Simulation summary

CrAsTe (space group Pmn2_1, no. 31); DFT-PBE; magnetization M: 1.0 μ_B/atom